Calculated properties

## a-SiO₂ surface at a coverage of 4.1 OH/nm², band of the Si-C stretch of CH3 bonded to Si (mixed with the motion of the slab's own bonds; one mode per cell) at the reacting site after the step O-H* + SiMe3Cl → O-SiMe3* + HCl, 1.5 nm² supercell
DFT-PBEsol results
remark: not checked against measurements; one small patch, and a learned potential made the glass; the product may have lower forms; less sure, as it couples to atoms that were held; rough, from few k-points
infrared intensity (per cell, summed over both in-plane directions): 8.4 km/mol

## Si(100)-2×1 saturated with one NH₂ and one H per dimer (NH₂ groups aligned on one side of the row), band of the scissor of NH2 bonded to Si (4 modes per cell), 1.2 nm² supercell
rev-vdW-DF2 results
remark: not checked against measurements
infrared intensity (per cell, field normal to the surface): 39 km/mol